Computed values

We ran RPBE on beta-quartz SiO2 (remark: doubtful: it includes the strain energy of another functional's geometry) and found that its ΔE_f is -2.6 eV per atom. Measurements on SiO2 (alpha quartz, P3121) find a formation enthalpy of -910.94 kJ/mol, or -3.1471 eV/atom.